First-principles data

r²SCAN+D3(BJ)+SOC run on AuPd2CuSn2 (#156) finished: volume per atom = 16.6 Å^3/atom
r²SCAN+rVV10 run on C8H6CrO4 (#2) (remark: doubtful) finished: effective mass of electrons = 7.08 mₑ
r2SCAN meta-GGA run on BaCu2P2 (#129), biaxially strained by -1.5% in the (001) plane (remark: doubtful) finished: ΔE vs. the undeformed cell = 3.820 meV atom⁻¹
GGA-PBEsol run on MgMnPd2 (#166) finished: volume per atom = 14.9 Å^3/atom
r2SCAN meta-GGA run on GaNbO4 (C2/m), +4.5% biaxial strain in the (001) plane, other dimensions held (remark: doubtful) finished: effective mass of electrons = 2.18 mₑ
r2SCAN meta-GGA run on EuPd5 (#216) finished: net magnetization = 1.11 Bohr magnetons per atom
PBEsol+SOC run on CoCrF6 (#148) finished: average DOS within approximately ±0.2 eV of the Fermi level = 0.717 states/eV per atom, maximum local spin moment = 2.888 Bohr magnetons, maximum magnitude of the site-projected orbital moment = 0.226 Bohr magnetons
WC run on cesium dibromoiodide (CsIBr2) (#194) finished: effective mass of electrons = 1.31 mₑ
DD-r²SCANH run on Rb3MnO4 (#121), at a pressure of 2 GPa finished: maximum local spin moment = 1.944 Bohr magnetons
SevenNet-l3i5 (machine-learned potential) run on AgCu4CoSn2 (#25), +2% biaxial strain in (010), no Poisson relaxation finished: ΔE vs. the undeformed cell = 8.530 meV atom⁻¹, average in-plane normal stress (+ tensile, − compressive) = 4.338 GPa
GGA-PBEsol run on CoPd5 (R32), at 6 GPa finished: average DOS within approximately ±0.2 eV of the Fermi level = 1.316 states/eV per atom, spin polarization near EF = -64.31 %, maximum local spin moment = 2.136 Bohr magnetons, E_MCA (positive: easy axis, negative: easy plane) = -0.078 meV atom⁻¹, uniaxial magnetocrystalline anisotropy constant Ku (positive for easy axis) = -0.916 MJ/m³, local orbital moment on the most magnetic species = 0.115 Bohr magnetons
GGA-PBEsol run on ordered Hf0.25Ti0.75Si (#47), under uniaxial strain of -2% in the [100] direction finished: volume per atom = 14.8 Å^3/atom